DFT results

AM05 run on Ga5Al3PSb7 (space group Pmm2) (remark: doubtful: the gap is so narrow that the bands may be inverted) finished: me* = 0.13 m_e
r2SCAN+D3(BJ) run on C18H18Cl2N2O2 (space group P-1), -3% biaxial strain in the (010) plane, other dimensions held finished: me* = 2.69 m_e
PBEsol run on 15R-zinc sulfide, +3% equibiaxial strain in (0001) finished: me* = 0.16 m_e; vs measured: unstrained ZnS (hexagonal (C6v)): electron mass = 0.28 m_e (single crystal)
LDA run on tetragonal NaIn₃As₂Se₂ (space group P4̄m2) (remark: doubtful: the gap is so narrow that the bands may be inverted) finished: me* = 0.04 m_e
AM05 run on rhombohedral SrBi₂TiO₆ (space group R3) (remark: doubtful) finished: me* = 1.74 m_e
PBEsol run on monoclinic Rb₂Se₅ (space group C2/m), same cell size and shape as K₂Se₅ finished: me* = 0.27 m_e
r2SCAN run on Cs4BiPO5 (space group Cm) finished: me* = 0.95 m_e
rVV10 run on monoclinic C₆H₈N₂ (space group P2₁/c) finished: me* = 1.90 m_e
r2SCAN run on tetragonal Ga₈P₇Sb (space group I4̄2m) finished: me* = 0.35 m_e
EV93 run on tetragonal SbH₄Br (space group P4/nmm) finished: me* = 0.67 m_e
WC run on tetragonal Mg₂Ti₂Ir₂InAl (space group P4̄m2), -1% equibiaxial strain in (001) (remark: doubtful) finished: me* = 6.19 m_e
N12 run on rhombohedral BaGa₂Al₂O₇ (space group R32) finished: me* = 0.49 m_e